formula & space group & case & functional & remark & result \\
\hline
aqueous cleavage of the Si-O bond of Si(OH)3-OSO2OH (a cluster model of SiO2 in sulfuric acid) by acid hydrolysis with H3O⁺ & - & 3 further explicit waters, etchant at 1 mol/L, associative path & B3LYP-D4/C-PCM & this method missed its lab check; probably too high, as the hydronium must stay beside the bond & G(top) − G(bottom) at 25 °C for the two points that set the ωB97M-V barrier 24.2 kJ/mol \\
gaseous SeH(SiMe3) & - & name: hydrido(trimethylsilyl)selenium & ωB97M-V//ωB97X-D3(BJ) & not checked against measurements; the ion is at best metastable & AEA (anion consists of loosely bound fragments) -0.59 eV; vertical electron detachment energy of the weakly bound anionic fragment complex 1.66 eV \\
single K atom on suspended single-layer 1H-WS2 with one V_S in the top face & - & where it lands from above, in a periodic sheet of 80 atoms & r2SCAN+rVV10 & - & highest occupied molecular orbital (HOMO) energy with respect to the vacuum on the atom's side of the sheet -4.22 eV; E_LUMO vs. vacuum level on the side with the atom -3.63 eV \\
Ga1 In1 O4 Zn1 & P2/m, no. 10 & N-Zn pair (N_O–Zn_Ga), Ga and Zn ordered in rows, charge +3, C1 symmetry, local vibrational mode: the highest of 3 & PBEsol at r2SCAN's lattice & its lab check passed, but had no case like this & harmonic vibrational frequency 1080 1/cm \\
gas-phase dissociation Hf(MeCp)Me(OMe) → Hf(MeCp)(OMe) + CH3 & - & - & PBE0-D3(BJ)//ωB97X-D3(BJ) & not checked against measurements & bond dissociation energy D_0 3.11 eV \\
HfCl4 adsorbed at aminated monoclinic HfO2(001) (bridging NH2: 3.8 nm⁻², bridging OH: 3.8 nm⁻²) & - & coverage 0.95 per nm², intact & r2SCAN+rVV10 & the surface is metastable, as it has a lower form & shortest bond from adsorbate Cl to surface Hf 2.89 Å; shortest bond from adsorbate Hf to surface N 2.59 Å; shortest bond from adsorbate Hf to surface O 2.05 Å; shortest hydrogen bond donated by surface N-H groups, H···Cl distance 2.28 Å; maximum adsorption-induced Hf–Cl bond length change 0.184 Å \\
Si2N2O glass & - & reaction Si-N + HF → Si-F + H-N of one molecule with one Si-N bond, at one 1.76 Å bond picked for a low product, with the attacked Si bonded to 2 O and 2 N, and the leaving N to 3 Si at angles of 116° and 130° to the bond, in the product & r2SCAN+rVV10 & a learned potential made the glass; the molecule splits at another bond first; the attacked bond doesn't fully break & distance of the departing nitrogen atom from the attacked silicon atom 2.18 Å; distance between the attacked Si and the F of the molecule 1.62 Å; separation between the incoming molecule's F and the transferred H 2.28 Å; distance between the leaving N and the transferred H 1.03 Å \\
AlMe2Cl adsorbed on bare Ni(100) & - & coverage 1.04 per nm², intact & r2SCAN+rVV10 & this method missed its lab check; at best metastable, as a reacted form is lower in r2SCAN+rVV10 & E_ads (vs. ½ [AlMe2Cl]2) -1.43 eV \\
Au/β-Si3N4(0001) (single adatom, clean surface) & - & - & DFT (PBEsol) & the same calculation in r2SCAN+rVV10 missed its lab check on barriers; the surface is metastable, as it has a lower form & lowest hopping diffusion barrier 1.777 eV \\
hydroxylated monoclinic ZrO2(-111), with 4.5 bridging OH per nm², carrying the product of O-H* + RuCp2 → O-Ru(C5H5)* + CpH & - & reaction Ru(C5H5)* + H2 → RuH(C5H5)* + H* (with that H on an atom that held the fragment), 1.33 nm² cell & r2SCAN+rVV10 & not checked against measurements; the precursor's own reaction is doubtful & adsorbed-product state energy with respect to the isolated reactants -0.56 eV \\
the gas-phase dissociative electron attachment e⁻ + TeCl(OEt) → TeCl + OEt⁻ & - & - & B2GP-PLYP-D3(BJ)//ωB97X-D3(BJ) & not checked against measurements & thermodynamic threshold energy at 0 K 0.65 eV \\
the reaction Si(CH3)(OC(CH3)(CHC(CH3)(O)))* → SiOC(CH3)(CHC(CH3)(O))* + CH3* on Ru(0001) & - & - & rev-vdW-DF2 & not checked against measurements & surface reaction energy ΔE, each adsorbate in its own cell 0.34 eV \\
reaction RuCp2* → Ru(Cp)* + (Cp)* on Ru/Si-terminated CsCl-type RuSi(110) & - & - & harmonic transition-state theory on optB88-vdW//rev-vdW-DF2 & the same calculation in rev-vdW-DF2 missed its lab check on barriers; the saddle is mainly another motion than the bond's breaking & decadic logarithm of the forward rate coefficient in s⁻¹ at 200 °C -9.1; decadic logarithm of the forward rate coefficient in s⁻¹ at 300 °C -5.2; decadic logarithm of the forward rate coefficient in s⁻¹ at 400 °C -2.5; log10(k_rev/s⁻¹) at 300 °C, per site at unit coverages -11.7; log10 of the reaction probability per gas-surface collision at 300 °C -15.9 \\
Mo1 Si2 & I4/mmm, no. 139 & Al-for-Mo substitution & r2SCAN meta-GGA & - & Bader charge on Al 2.02 e; magnetic moment on the Al atom 0.0 μB; trace of the relaxation volume tensor 3.2 Å3; shortest Al-Si interatomic distance 2.66 Å; shortest Al-Mo interatomic distance 3.17 Å \\
bare Cu(111) & - & reaction Hf(NMe2)4 → Hf(NMe2)3* + NMe2* (Hf(NMe2)4 = tetrakis(dimethylamido)hafnium) at a full inhibitor layer of CF3COOH (bound by CF3COOH → C2O2F3* + ½ H2; 6.1 per nm²), 1.48 nm² cell & rev-vdW-DF2//r2SCAN+rVV10 & not checked against measurements; a lower path may exist; from a constrained structure, not a true saddle; the adsorbed precursor is ionized, so this holds only at about one per cell; the inhibitors move aside, over an unknown barrier & energy barrier with respect to the adsorbed state 5.14 eV \\
w-ZnO:Be with Be at 8.33% of cation sites & - & stress-free, one quasi-random Zn44Be4O48 cell & r2SCAN+rVV10 & - & mass density 5.683 g/cm³; effective polar phonon wavenumber perpendicular to c 422 1/cm; effective polar optical phonon frequency parallel to the c axis 401 1/cm \\